Calculated properties

At the BEEF-vdW level, V5PtC2 (space group Immm) shows a heat of formation of -0.43 eV per atom. At the sX-LDA level, stannite-type Cu2HgGeS4 (+2% [100] uniaxial strain) shows a calculated smallest direct gap of 1.212 eV. Experiment gives unstrained Cu2HgGeS4 (high-temperature orthorhombic, Pmn21) a band gap of 1.6 eV. At the PBEsol level, cubic CsPbCl3 (+3% [110] uniaxial strain) shows a calculated smallest direct gap of 1.759 eV. At the SevenNet-l3i5 (machine-learned potential) level, ScGaO3 (space group C2/c) shows an arithmetic mean of the Voigt and Reuss shear moduli of 62.85 GPa, a Young's modulus (Voigt–Reuss–Hill average) of 165.2 GPa, a VRH Poisson's ratio of 0.314, a polycrystalline longitudinal sound velocity of 7.214 km s⁻¹, an aggregate shear-wave velocity V_S of 3.756 km s⁻¹ and a Debye temperature Θ_D from the average sound velocity of 544.6 K. At the r2SCAN+D4 level, CaGa (space group Pnma) shows an electronic density of states near the Fermi level (within about 0.2 eV) of 0.569 states/eV per atom. According to PET-MAD-S 1.6 (machine-learned potential), BaNiPb2 (space group Cmcm) (-1% [100] uniaxial strain) has a V/N of 28.2 Å^3/atom. At the rVV10 level, FePdAs (space group P4/nmm) (remark: without LO-TO splitting) shows an ω_max(Γ) of 286 cm-1. At the DD-PBE0 level, Ag4SiGeS6 (space group P1) shows a calculated smallest direct gap of 1.750 eV. According to LDA, Cu2ZnSi2 (space group C2/m) (+1% biaxial strain in the (001) plane) has an electronic density of states near the Fermi level (within about 0.2 eV) of 0.305 states/eV per atom. According to PBEsol, Zr2GeC MAX phase (space group P63/mmc) (+0.75% biaxial strain in the (0001) plane) has an electronic density of states near the Fermi level (within about 0.2 eV) of 0.360 states/eV per atom, an energy relative to the unstrained structure of 1.591 meV/atom and a mean in-plane normal stress in the tension-positive convention of 2.021 GPa. According to HSE12s, FePdAl2 (space group P4/mmm) has a V/N of 12.6 Å^3/atom. At the PBEsol level, In6GaAs7 (space group R3) shows a V/N of 27.4 Å^3/atom. At the HSEsol+SOC level, MgHfPtZn (space group P42/mmc) (biaxial ε_∥ = +2.4%, (001) plane) shows an electronic density of states near the Fermi level (within about 0.2 eV) of 0.314 states/eV per atom, an energy relative to the unstrained structure of 13.11 meV/atom and a mean in-plane normal stress in the tension-positive convention of 5.282 GPa. At the r2SCAN level, CrCdO6I (space group P-31c) (spins ferromagnetic) shows an a-axis lattice constant of 5.115 Å, a unit cell dimension c of 9.651 Å, a density of 5.883 g cm⁻³ and a mean nearest-neighbour (NN) spacing of 1.947 Å. At the HSE06 level, Ag2AlInSTe3 (space group P1) shows a conduction-band effective mass of 0.14 mₑ. According to PBEsol, RuCoNi2 (space group Imm2) has a V/N of 11.3 Å^3/atom. According to r2SCAN, Ag4C4N4Te3S (space group Pm) (+1.5% biaxial strain in the (001) plane) has an onset energy of strong light absorption (abs. coeff. 10/μm) of 3.063 eV, a reflectance at 589 nm of 16.83 %, a refractive index n (λ = 589 nm) of 2.391, a refractive index n (λ = 193 nm) of 1.741 and a k (193 nm) of 0.958. At the PBEsol level, Zr2PtCo (space group P21/m) shows a V/N of 17.3 Å^3/atom. At the r2SCAN level, gittinsite (CaZrSi2O7) (remark: doubtful) shows a directionally averaged hole effective mass (harmonic mean) of 2.665 mₑ. According to PBEsol, K2MgBr2Cl2 (space group I4/mmm) has a single-crystal elastic constant C13 of 11.48 GPa, a single-crystal elastic constant C33 of 37.95 GPa, a single-crystal elastic constant C44 of 6.35 GPa, a VRH Poisson's ratio of 0.292, a polycrystalline longitudinal sound velocity of 3.608 km s⁻¹ and an aggregate shear-wave velocity V_S of 1.956 km s⁻¹. At the PBEsol level, PbCd3SeTe3 (space group Pmm2) (biaxial ε_∥ = +0.5%, (001) plane) shows a V/N of 35.5 Å^3/atom. According to HSE06, MgMoF6 (space group P-31c) (+1.6% biaxial strain in the (0001) plane, other dimensions held) has a highest spin moment of any atom of 1.296 μ_B, an energy relative to the unstrained structure of 1.221 meV/atom and a mean in-plane normal stress in the tension-positive convention of 0.889 GPa. At the PBEsol level, CuAu-ordered Ga2PAs (space group P-4m2) (biaxial ε_∥ = -2%, (001) plane) shows a lowest optical phonon frequency at Γ (imaginary shown as negative) of 79.73 cm-1. According to PBEsol, EuPdRuGe2 (space group I-4m2) has a heat of formation of -0.70 eV per atom.